dried amorphous SiO2 surface exposing strained Si sites (free OH density 1.4 nm⁻²), reaction MoO2Cl2 → MoO2Cl2* (in which the surface's O-Si bond parts) at a full inhibitor layer of butanethiol (bound by BuSH → C4H9S* + H*; 0.7 per nm²), surface cell area 1.45 nm², p = 10 Pa by transition-state theory on r2SCAN+rVV10 (remark: not checked against measurements; an unconfirmed saddle; one patch of a glass that a learned potential made; the product can fall back, so it assumes a further step that takes 1 s; the slab has a lower form; with estimated vibrations) -> log10 of the net rate per site in s⁻¹, ignoring competing reactions (250 °C) 1.1, log10 of the net rate per site in s⁻¹, ignoring competing reactions (400 °C) -2.3, log10 of the net rate per site in s⁻¹, ignoring competing reactions (550 °C) -4.4